Calculations on a Ga atom (neighbours O at 1.81, 1.87 and 1.89 Å; nearest metal Zn at 3.01 Å; 1.7 Å from the defect) with the most spin in its sphere at an O vacancy (charge +1; the missing O was bonded to 2 Ga and 1 Zn; nearest metals Ga at 1.7 Å, Ga at 1.8 Å, Zn at 3.3 Å, Ga at 3.9 Å and In at 3.9 Å) in amorphous InGaZnO4 of low density (5.24 g/cm³) with HSE06 on r2SCAN geometries (remark: a learned potential made the glass; this form is never the stable one in HSE06) yield a net s spin on the atom (in its PAW sphere) of 0.099 electrons, a net p spin on the atom (in its PAW sphere) of 0.105 electrons and a net d spin on the atom (in its PAW sphere) of 0.007 electrons.

With LAK on r2SCAN geometries, we obtain for an In atom (neighbours O at 2.06, 2.20, 2.20, 2.22 and 2.24 Å; nearest metal Zn at 3.39 Å; 5.4 Å from the defect) at an O vacancy (charge +1; the missing O was bonded to 1 In and 3 Zn; nearest metals In at 1.9 Å, Zn at 2.2 Å, Zn at 2.5 Å, Zn at 2.5 Å and In at 3.3 Å) in indium zinc oxide (amorphous, 1 In per 3 Zn) (remark: a learned potential made the glass; it may ionize in a larger cell; this form is never the stable one in HSE06) a net s spin on the atom (in its PAW sphere) of 0.003 electrons, a net p spin on the atom (in its PAW sphere) of 0.000 electrons and a net d spin on the atom (in its PAW sphere) of 0.000 electrons.

Calculations on a Zn atom (neighbours O at 1.87, 1.91 and 1.92 Å; nearest metal Ga at 2.84 Å; 2.53 Å from the defect) at an O vacancy holding one H (charge 0; as H on metal; the missing O was bonded to 2 Ga and 1 Zn; nearest metals Zn at 1.9 Å, Ga at 2.0 Å, Ga at 2.0 Å, Zn at 2.5 Å and Ga at 3.3 Å) in gallium zinc oxide (amorphous, 1 Ga per 2 Zn) with r²SCAN (remark: a learned potential made the glass; it may ionize in a larger cell; this form is never the stable one in HSE06) yield a net s spin on the atom (in its PAW sphere) of 0.011 electrons, a net p spin on the atom (in its PAW sphere) of 0.028 electrons and a net d spin on the atom (in its PAW sphere) of 0.015 electrons.

Calculations on an In atom (neighbours O at 2.11, 2.16, 2.17, 2.21 and 2.46 Å; nearest metal Zn at 3.02 Å; 2.11 Å from the defect) at an O vacancy (charge +1; the missing O was bonded to 3 In and 1 Zn; nearest metals Zn at 1.9 Å, In at 2.1 Å, In at 2.2 Å, In at 2.8 Å and Zn at 3.0 Å) in amorphous phase of In-Ga-Zn-O with 5:1:3 cation stoichiometry with HSE06 on r2SCAN geometries (remark: a learned potential made the glass; it may ionize in a larger cell; this form is never the stable one in HSE06) yield a net s spin on the atom (in its PAW sphere) of 0.064 electrons, a net p spin on the atom (in its PAW sphere) of 0.034 electrons and a net d spin on the atom (in its PAW sphere) of 0.009 electrons.

With HSE06 on r2SCAN geometries, we obtain for an In atom (neighbours O at 2.09, 2.10, 2.12, 2.20 and 2.33 Å; nearest metal Zn at 2.90 Å; 4.74 Å from the defect) at an O vacancy (charge +1; the missing O was bonded to 2 Ga and 1 Zn; nearest metals Ga at 1.6 Å, Zn at 1.9 Å, Ga at 2.5 Å, Ga at 3.0 Å and In at 3.5 Å) in amorphous phase of In-Ga-Zn-O with 1:3:2 cation stoichiometry (remark: a learned potential made the glass; it may ionize in a larger cell; this form is never the stable one in HSE06) a net s spin on the atom (in its PAW sphere) of 0.012 electrons, a net p spin on the atom (in its PAW sphere) of 0.004 electrons and a net d spin on the atom (in its PAW sphere) of 0.001 electrons.

Calculations on a Ga atom (neighbours O at 1.85, 1.85 and 1.89 Å; nearest metal Zn at 2.61 Å; 2.51 Å from the defect) with the most spin in its sphere at an O vacancy holding one H (charge 0; as H on metal; the missing O was bonded to 2 Ga and 1 Zn; nearest metals Ga at 1.9 Å, Ga at 2.0 Å, Ga at 2.5 Å, Zn at 2.5 Å and Zn at 3.1 Å) in gallium zinc oxide (amorphous, 1 Ga per 5 Zn) with HSE06 on r2SCAN geometries (remark: a learned potential made the glass; this form is never the stable one in HSE06) yield a net s spin on the atom (in its PAW sphere) of 0.098 electrons, a net p spin on the atom (in its PAW sphere) of 0.114 electrons and a net d spin on the atom (in its PAW sphere) of 0.008 electrons.

With HSE06 on r2SCAN geometries, we obtain for a Ga atom (neighbours O at 1.86, 1.89, 1.93, 1.98 and 2.14 Å; nearest metal Ga at 2.73 Å; 2.39 Å from the defect) at an O vacancy holding two H (charge +1; as two H on metals; the missing O was bonded to 2 Ga and 2 Zn; nearest metals Ga at 2.0 Å, Zn at 2.0 Å, Zn at 2.3 Å, Ga at 2.4 Å and Ga at 3.3 Å) in gallium zinc oxide (amorphous, 5 Ga per 1 Zn) (remark: a learned potential made the glass; this form is never the stable one in HSE06) a net s spin on the atom (in its PAW sphere) of -0.004 electrons, a net p spin on the atom (in its PAW sphere) of -0.005 electrons and a net d spin on the atom (in its PAW sphere) of 0.000 electrons.

Calculations on an In atom (neighbours O at 2.05, 2.09, 2.21, 2.23 and 2.35 Å; nearest metal Ga at 2.97 Å; 5.24 Å from the defect) at an O vacancy holding one H (charge 0; as H on metal; the missing O was bonded to 1 In, 2 Ga and 1 Zn; nearest metals Ga at 1.7 Å, In at 1.8 Å, Ga at 2.1 Å, Zn at 2.6 Å and Zn at 3.6 Å) in amorphous phase of In-Ga-Zn-O with 1:2:1 cation stoichiometry with HSE06 on r2SCAN geometries (remark: a learned potential made the glass; this form is never the stable one in HSE06) yield a net s spin on the atom (in its PAW sphere) of 0.005 electrons, a net p spin on the atom (in its PAW sphere) of 0.003 electrons and a net d spin on the atom (in its PAW sphere) of 0.000 electrons.

Calculations on an O atom (neighbours Ga at 1.89 Å (which has 3 O), Zn at 1.99 Å (4 O), Zn at 1.99 Å (4 O), Zn at 2.11 Å (4 O); 3.16 Å from the defect) at an O vacancy holding one H (charge 0; as H on metal; the missing O was bonded to 2 Ga and 1 Zn; nearest metals Ga at 1.9 Å, Ga at 1.9 Å, Zn at 2.0 Å, Ga at 3.6 Å and Ga at 3.6 Å) in amorphous Ga-Zn oxide (Ga:Zn = 1:1) with HSE06 on r2SCAN geometries (remark: a learned potential made the glass; it may ionize in a larger cell; this form is never the stable one in HSE06) yield a net s spin on the atom (in its PAW sphere) of 0.009 electrons and a net p spin on the atom (in its PAW sphere) of 0.040 electrons.

Calculations on an In atom (neighbours O at 2.10, 2.16, 2.17, 2.20 and 2.21 Å; nearest metal Zn at 3.05 Å; 2.19 Å from the defect) at an O vacancy (charge +1; the missing O was bonded to 3 In; nearest metals In at 2.2 Å, In at 2.2 Å, In at 2.4 Å, Zn at 3.2 Å and Zn at 3.4 Å) in indium zinc oxide (amorphous, 1 In per 1 Zn) with HSE06 on r2SCAN geometries (remark: a learned potential made the glass; it may ionize in a larger cell; this form is never the stable one in HSE06) yield a net s spin on the atom (in its PAW sphere) of 0.038 electrons, a net p spin on the atom (in its PAW sphere) of 0.025 electrons and a net d spin on the atom (in its PAW sphere) of 0.006 electrons.

Calculations on a Zn atom (neighbours O at 1.89, 1.94 and 1.98 Å; nearest metal Ga at 2.80 Å; 1.93 Å from the defect) at an O vacancy (charge +1; the missing O was bonded to 2 Ga and 1 Zn; nearest metals Zn at 1.9 Å, Ga at 2.1 Å, Ga at 2.3 Å, Ga at 3.5 Å and Zn at 3.8 Å) in gallium zinc oxide (amorphous, 2 Ga per 1 Zn) with HSE06 on r2SCAN geometries (remark: a learned potential made the glass; this form is never the stable one in HSE06) yield a net s spin on the atom (in its PAW sphere) of 0.030 electrons, a net p spin on the atom (in its PAW sphere) of 0.043 electrons and a net d spin on the atom (in its PAW sphere) of 0.017 electrons.

Calculations on an O atom (neighbours Ga at 2.00 Å (which has 5 O), Zn at 2.15 Å (5 O), In at 2.16 Å (4 O), In at 2.44 Å (6 O); 3.36 Å from the defect) at an O vacancy (charge +1; the missing O was bonded to 3 In and 1 Zn; nearest metals In at 2.0 Å, Zn at 2.1 Å, In at 2.2 Å, In at 2.6 Å and Zn at 3.6 Å) in amorphous phase of In-Ga-Zn-O with 2:1:2 cation stoichiometry with LAK on r2SCAN geometries (remark: a learned potential made the glass; this form is never the stable one in HSE06) yield a net s spin on the atom (in its PAW sphere) of 0.004 electrons and a net p spin on the atom (in its PAW sphere) of 0.044 electrons.

Calculations on an O atom (neighbours Zn at 1.88 Å (which has 3 O), Zn at 1.90 Å (4 O), In at 2.07 Å (5 O); H at 2.27 Å; 2.27 Å from the defect) at an O vacancy holding two H (charge +1; as two H on metals; the missing O was bonded to 1 In and 3 Zn; nearest metals Zn at 1.8 Å, Zn at 2.1 Å, In at 2.1 Å, Zn at 2.6 Å and Zn at 3.5 Å) in amorphous phase of In-Ga-Zn-O with 1:1:2 cation stoichiometry with r²SCAN (remark: a learned potential made the glass; this form is never the stable one in HSE06) yield a net s spin on the atom (in its PAW sphere) of 0.002 electrons and a net p spin on the atom (in its PAW sphere) of 0.082 electrons.

Calculations on a Ga atom (neighbours O at 1.87, 1.90, 1.93, 1.96 and 1.99 Å; nearest metal Ga at 2.90 Å; 4.67 Å from the defect) at an O vacancy holding one H (charge 0; as H on metal; the missing O was bonded to 3 Ga; nearest metals Ga at 1.7 Å, Ga at 1.9 Å, Ga at 2.5 Å, Ga at 3.3 Å and Ga at 3.3 Å) in am-Ga2O3 with HSE06 on r2SCAN geometries (remark: a learned potential made the glass; this form is never the stable one in HSE06) yield a net s spin on the atom (in its PAW sphere) of 0.005 electrons, a net p spin on the atom (in its PAW sphere) of 0.004 electrons and a net d spin on the atom (in its PAW sphere) of 0.001 electrons.

With HSE06 on r2SCAN geometries, we obtain for a Ga atom (neighbours O at 1.85, 1.90, 1.99 and 2.03 Å; nearest metal Ga at 2.73 Å; 1.8 Å from the defect) at an O vacancy (charge +1; the missing O was bonded to 3 Ga; nearest metals Ga at 1.8 Å, Ga at 2.0 Å, Ga at 2.2 Å, In at 3.3 Å and Ga at 3.4 Å) in indium gallium oxide (amorphous, 1 In per 2 Ga) (remark: a learned potential made the glass; this form is never the stable one in HSE06) a net s spin on the atom (in its PAW sphere) of 0.047 electrons, a net p spin on the atom (in its PAW sphere) of 0.056 electrons and a net d spin on the atom (in its PAW sphere) of 0.015 electrons.

Calculations on an O atom (neighbours Zn at 2.00 Å (which has 4 O), Zn at 2.01 Å (4 O), In at 2.14 Å (5 O), In at 2.21 Å (4 O); 2.61 Å from the defect) at an O vacancy (charge +1; the missing O was bonded to 2 In and 2 Zn; nearest metals In at 2.0 Å, Zn at 2.1 Å, In at 2.5 Å, Zn at 2.6 Å and Zn at 3.4 Å) in indium zinc oxide (amorphous, 1 In per 5 Zn) with LAK on r2SCAN geometries (remark: a learned potential made the glass; it may ionize in a larger cell; this form is never the stable one in HSE06) yield a net s spin on the atom (in its PAW sphere) of 0.007 electrons and a net p spin on the atom (in its PAW sphere) of 0.059 electrons.

With LAK on r2SCAN geometries, we obtain for a Ga atom (neighbours O at 1.87, 1.88, 1.96 and 2.12 Å; nearest metal Ga at 2.86 Å; 1.92 Å from the defect) with the most spin in its sphere at an O vacancy (charge +1; the missing O was bonded to 1 In and 2 Ga; nearest metals Ga at 1.9 Å, In at 2.6 Å, Ga at 2.8 Å, In at 3.2 Å and Ga at 3.5 Å) in amorphous In-Ga-Zn oxide (In:Ga:Zn = 2:3:1) (remark: a learned potential made the glass; it may ionize in a larger cell; this form is never the stable one in HSE06) a net s spin on the atom (in its PAW sphere) of 0.103 electrons, a net p spin on the atom (in its PAW sphere) of 0.072 electrons and a net d spin on the atom (in its PAW sphere) of 0.001 electrons.

Calculations on an O atom (neighbours Ga at 1.85 Å (which has 3 O), Ga at 1.86 Å (4 O), Zn at 2.01 Å (4 O); 3.22 Å from the defect) at an O vacancy holding one H (charge 0; as H on metal; the missing O was bonded to 1 Ga and 2 Zn; nearest metals Ga at 1.8 Å, Zn at 1.9 Å, Zn at 2.1 Å, Zn at 3.2 Å and Zn at 3.2 Å) in amorphous In-Ga-Zn oxide (In:Ga:Zn = 1:1:4) with HSE06 on r2SCAN geometries (remark: a learned potential made the glass; this form is never the stable one in HSE06) yield a net s spin on the atom (in its PAW sphere) of 0.006 electrons and a net p spin on the atom (in its PAW sphere) of 0.070 electrons.

Calculations on an O atom (neighbours Ga at 1.85 Å (which has 3 O), Ga at 1.85 Å (4 O), Zn at 2.05 Å (4 O); 2.96 Å from the defect) at an O vacancy (charge +1; the missing O was bonded to 2 Ga and 2 Zn; nearest metals Ga at 1.8 Å, Zn at 1.9 Å, Ga at 2.4 Å, Zn at 2.4 Å and Ga at 3.5 Å) in amorphous In-Ga-Zn oxide (In:Ga:Zn = 1:3:6) with LAK on r2SCAN geometries (remark: a learned potential made the glass; this form is never the stable one in HSE06) yield a net s spin on the atom (in its PAW sphere) of 0.006 electrons and a net p spin on the atom (in its PAW sphere) of 0.061 electrons.

With HSE06 on r2SCAN geometries, we obtain for an In atom (neighbours O at 2.11, 2.13, 2.15, 2.21, 2.22 and 2.37 Å; nearest metal Ga at 3.05 Å; 4.21 Å from the defect) at interstitial H (charge 0; as H on metal; nearest metals Zn at 1.7 Å, Ga at 2.5 Å, In at 2.8 Å, Ga at 2.9 Å and In at 2.9 Å) in amorphous phase of In-Ga-Zn-O with 3:2:1 cation stoichiometry (remark: a learned potential made the glass; this form is never the stable one in HSE06) a net s spin on the atom (in its PAW sphere) of -0.002 electrons, a net p spin on the atom (in its PAW sphere) of -0.001 electrons and a net d spin on the atom (in its PAW sphere) of 0.001 electrons.

With r²SCAN, we obtain for an H atom (neighbours In at 1.86 Å (which has 4 O); nearest O at 2.43 and 2.69 Å) with the most spin in its sphere at interstitial H (charge 0; as H on metal; nearest metals In at 1.9 Å, Ga at 2.5 Å, In at 3.0 Å, Zn at 3.2 Å and In at 3.3 Å) in amorphous phase of In-Ga-Zn-O with 2:1:1 cation stoichiometry (remark: a learned potential made the glass; the structure isn't a minimum in HSE06; this form is never the stable one in HSE06) a net s spin on the atom (in its PAW sphere) of 0.173 electrons.

With LAK on r2SCAN geometries, we obtain for an O atom (neighbours In at 2.05 Å (which has 3 O), In at 2.10 Å (6 O), In at 2.19 Å (6 O); 3.58 Å from the defect) at an O vacancy holding one H (charge 0; as H on metal; the missing O was bonded to 2 In and 2 Zn; nearest metals In at 2.0 Å, Zn at 2.0 Å, In at 2.2 Å, Zn at 2.7 Å and Ga at 3.6 Å) in amorphous phase of In-Ga-Zn-O with 5:1:6 cation stoichiometry (remark: a learned potential made the glass; this form is never the stable one in HSE06) a net s spin on the atom (in its PAW sphere) of 0.004 electrons and a net p spin on the atom (in its PAW sphere) of 0.069 electrons.

Calculations on an H atom (neighbours Zn at 2.16 Å (which has 5 O); nearest O at 2.24 and 2.46 Å) with the most spin in its sphere at interstitial H (charge 0; as H on metal; nearest metals Zn at 2.2 Å, In at 2.5 Å, In at 2.6 Å, In at 2.9 Å and Zn at 3.0 Å) in indium zinc oxide (amorphous, 1 In per 2 Zn) with r²SCAN (remark: a learned potential made the glass; the structure isn't a minimum in HSE06; this form is never the stable one in HSE06) yield a net s spin on the atom (in its PAW sphere) of 0.309 electrons.

With LAK on r2SCAN geometries, we obtain for an O atom (neighbours Ga at 1.85 Å (which has 4 O), Zn at 2.17 Å (5 O), In at 2.18 Å (5 O); H at 2.24 Å; 2.24 Å from the defect) at interstitial H (charge 0; as H on metal; nearest metals Zn at 1.8 Å, In at 2.4 Å, Ga at 2.7 Å, In at 3.0 Å and Ga at 3.1 Å) in amorphous phase of In-Ga-Zn-O with 10:1:1 cation stoichiometry (remark: a learned potential made the glass; this form is never the stable one in HSE06) a net s spin on the atom (in its PAW sphere) of 0.006 electrons and a net p spin on the atom (in its PAW sphere) of 0.165 electrons.

With LAK on r2SCAN geometries, we obtain for an O atom (neighbours Ga at 1.85 Å (which has 3 O), In at 2.14 Å (5 O), In at 2.19 Å (6 O); 3.09 Å from the defect) at an O vacancy (charge +1; the missing O was bonded to 3 Ga; nearest metals Ga at 1.6 Å, Ga at 1.8 Å, Ga at 2.4 Å, Ga at 3.6 Å and Ga at 3.7 Å) in amorphous phase of In-Ga-Zn-O with 1:4:1 cation stoichiometry (remark: a learned potential made the glass; this form is never the stable one in HSE06) a net s spin on the atom (in its PAW sphere) of 0.005 electrons and a net p spin on the atom (in its PAW sphere) of 0.061 electrons.

Calculations on an O atom (neighbours Ga at 1.88 Å (which has 4 O), Ga at 1.89 Å (4 O), Ga at 1.90 Å (3 O); 3.1 Å from the defect) at an O vacancy (charge +1; the missing O was bonded to 2 In, 1 Ga and 1 Zn; nearest metals Ga at 1.8 Å, In at 2.2 Å, In at 2.6 Å, Zn at 2.7 Å and Ga at 3.7 Å) in amorphous In-Ga-Zn oxide (In:Ga:Zn = 3:1:2) with r²SCAN (remark: a learned potential made the glass; it may ionize in a larger cell; this form is never the stable one in HSE06) yield a net s spin on the atom (in its PAW sphere) of 0.007 electrons and a net p spin on the atom (in its PAW sphere) of 0.046 electrons.